DFT results

Formula & Space group & Functional & Result \\
\hline
Ag1 Ca1 Cr1 F6 & P-31c & r2SCAN+U & nearest-neighbour Cr–F distance 1.92 angstrom; nearest-neighbour Ca–F distance 2.27 angstrom; nearest-neighbour Ag–F distance 2.46 angstrom \\
Fe1 Ru5 Ta6 & Immm & r²SCAN & Ta 5d PDOS at EF (states/eV/Ta atom) 0.79; Fe 3d PDOS at EF (states/eV/Fe atom) 0.28; Ru 4d PDOS at EF (states/eV/Ru atom) 0.63 \\
Bi1 O5 Si1 Y1 & Pbca & r²SCAN & ΔEf -2.84 eV/atom \\
Ag1 Cl4 Cs2 Li1 & P4mm & r2SCAN+rVV10 & CBM effective mass 0.43 m_0 \\
Al2 Rh1 Y6 & P-62m & r²SCAN & unscreened free-carrier plasma energy ħω_p 2.53 eV; lowest principal unscreened plasma frequency 1.58 eV; energy of the lowest plasmon mode 12.75 eV; solar-weighted absorptance of an optically thick sample 47 %; visible transmittance T_vis at a film thickness of 10 nm 34 %; bandwidth of hyperbolic dispersion 0.00 eV \\
B4 Bi2 O10 Sr1 & P-1 & r²SCAN & principal component of the electric field gradient at the strontium site -3.62 ×10²¹ V/m²; (Vxx − Vyy)/Vzz at the Sr site 0.63; abs(CQ) for Sr 26.7 MHz; highest pure quadrupole resonance frequency of strontium 4.30 MHz \\
Al1 Zn8 & I4/mmm & r²SCAN & L* (CIELAB colour) 95; CIELAB a* 3; b* 11; chroma in the CIE L*a*b* colour space 11 \\
Ce3 Li4 Se8 Y1 & R-3m & HSE & calculated energy gap 2.37 eV \\